DFT results

- Cs$_{2}$SnBr$_{5}$Cl [I4mm, no. 107]: r2SCAN+rVV10 band centre from the valence band top (filled shells, Br 4p) -1.26 eV, electrons per atom (filled shells, Cl 3p) 5.5, band centre from the valence band top (filled shells, Cl 3p) -1.79 eV
- Ca$_{4}$Mg$_{3}$Au [P4/mmm, no. 123]: DFT (r2SCAN) computed band gap with spin-orbit coupling 0.00 eV
- Rb2PtNpO6 [I4/mmm]: hybrid DFT (HSE06) computed band gap 0.3 eV
- TiFeCuSn [F-43m, no. 216]: DFT (r2SCAN) permittivity at 633 nm (ε1) 8.2, permittivity at 633 nm (ε2) 15
- InCl [Cmcm, no. 63]: r2SCAN+rVV10 bulk over shear modulus 2.33, longitudinal sound speed 2.71 km/s, transverse sound speed 1.41 km/s, mean sound speed 1.58 km/s, Debye temperature 155 K, minimum lattice thermal conductivity 0.33 W/(m K)
- La$_{4}$RhCu$_{3}$ [Pmm2, no. 25]: DFT (r2SCAN) magnetisation 0.026 T, spin polarisation at Fermi level -5 %
- K4Mg3MnF12 [Im-3m]: r2SCAN+U electrons per atom (filled shells, K 3p) 6.0, band centre from the valence band top (filled shells, K 3p) -12.20 eV, electrons per atom (filled shells, Mn 3d) 5.1, band centre from the valence band top (filled shells, Mn 3d) -1.61 eV, electrons per atom (filled shells, F 2p) 5.8, band centre from the valence band top (filled shells, F 2p) -4.03 eV
- CdThTeO6 [P-31c]: DFT (r2SCAN) mean electron mass 0.58 electron masses
- CaMoSbO$_{6}$ [C2/c, no. 15]: hybrid DFT (HSE06) sizes of the largest moments within atomic spheres (Mo) 0.51 μB
- CaLaTe$_{2}$ [P6$_{3}$/mmc, no. 194]: r2SCAN+rVV10 field gradient Vzz (Ca) -0.05 ×10²¹ V/m², field gradient's asymmetry (Ca) 0.00, quadrupole coupling size (Ca) 0.050 MHz, highest NQR line (Ca) 0.011 MHz, field gradient Vzz (La) -0.99 ×10²¹ V/m², field gradient's asymmetry (La) 0.00
- Cs$_{4}$Au$_{2}$Cl [Fdd2, no. 43]: DFT (r2SCAN) computed band gap 0.0 eV
- V$_{3}$MoCr$_{2}$ [P4/mmm, no. 123]: r2SCAN + SOC magnetic anisotropy constant -0.15 MJ/m³, magnetic anisotropy energy -0.015 meV per magnetic atom